{"formula": "VNbSi2", "sg": "Pmmm", "case": "on the lattice of ZrNbSi2", "xc": "GGA-PBE", "density of states within about 0.2 eV of the Fermi level [states/eV per atom]": 0.762, "mean Fermi velocity [10⁵ m/s]": 4.661}
{"formula": "Sb6Al2N7P", "sg": "Cm", "xc": "GGA-PBE", "formation energy [eV/atom]": 0.2}
{"formula": "YScGa2O6", "sg": "P21/c", "xc": "GGA-PBEsol", "volume [Å³/atom]": 12}
{"formula": "cadmium(II) telluride (CdTe)", "case": "ε = -4.5% along [111], all other strain components zero", "measured": "unstrained CdTe (F-43m): band gap 1.56 eV (bulk)", "xc": "HSE06@PBE", "calculated band gap [eV]": 1.2}
{"formula": "WMoCo6", "sg": "P-6m2", "case": "+2% uniaxial strain along [11-20]", "xc": "RPBE", "net magnetic moment [μB/atom]": 0.2}
{"formula": "HfZrTiSiO8", "sg": "I-4m2", "xc": "GGA-PBE", "lattice constant a [Å]": 6.744, "lattice constant c [Å]": 6.214, "density [g/cm³]": 5.566, "mean distance to the nearest neighbour [Å]": 1.794, "shortest distance from Ti to its first shell of neighbours [Å]": 1.801, "longest distance from Ti to its first shell of neighbours [Å]": 1.801}
{"formula": "NaBrF", "sg": "I4/mmm", "xc": "LDA", "lattice constant a [Å]": 3.407, "lattice constant c [Å]": 18.37, "density [g/cm³]": 3.798, "mean distance to the nearest neighbour [Å]": 2.250, "shortest distance from Br to its first shell of neighbours [Å]": 2.341, "longest distance from Br to its first shell of neighbours [Å]": 2.419}
{"formula": "Sr2ZrHfO6", "sg": "P4/mbm", "xc": "PW91", "remark": "doubtful: it includes the strain energy of another functional's geometry", "formation energy [eV/atom]": -3.4}
{"formula": "Mg8S7Se", "sg": "P3m1", "xc": "HSE06@PBE", "calculated band gap [eV]": 3.7}
{"formula": "ordered RuGe0.25Si0.75", "sg": "R3", "case": "-1.2% uniaxial deformation along [0001]", "xc": "revTPSS", "calculated band gap [eV]": 0.2}
{"formula": "ordered Sn0.5Ge0.5O2", "sg": "Pnc2", "case": "+3% (001) biaxial strain", "xc": "GGA-PBEsol", "energy relative to the unstrained cell [meV/atom]": 20.38, "mean in-plane stress, positive in tension [GPa]": 10.38}
{"formula": "ordered Hg0.5Zn0.5S", "sg": "P3m1", "case": "at 3 GPa", "xc": "PET-OMat-S (machine-learned potential)", "volume [Å³/atom]": 22}
{"formula": "MgZnO2", "sg": "R-3m", "case": "-0.75% uniaxial strain along [0001]", "xc": "GGA-PBEsol", "energy relative to the unstrained cell [meV/atom]": 0.493, "uniaxial stress, positive in tension [GPa]": -2.030}
{"formula": "titanium orthosilicate (TiSiO4)", "sg": "P-6m2", "case": "+1% uniaxial deformation along [1-100]", "xc": "LDA", "lattice constant a [Å]": 5.587, "lattice constant c [Å]": 8.989, "density [g/cm³]": 1.927, "mean distance to the nearest neighbour [Å]": 1.653, "shortest distance from Ti to its first shell of neighbours [Å]": 1.784, "longest distance from Ti to its first shell of neighbours [Å]": 1.789}
{"formula": "CdSb2SnS6", "case": "two-dimensional structure", "xc": "r²SCAN", "ionization energy [eV]": 5.8}
{"formula": "PdSeS", "sg": "Pca21", "case": "+2% (001) biaxial strain", "xc": "rev-vdW-DF2", "lattice constant a [Å]": 5.894, "lattice constant b [Å]": 5.798, "lattice constant c [Å]": 6.995, "density [g/cm³]": 6.042, "mean distance to the nearest neighbour [Å]": 2.312, "shortest distance from Se to its first shell of neighbours [Å]": 2.273}